1. alpha-Sn (space group No. 227): PBE E − E<sub>β</sub>-Sn -38.22 meV per atom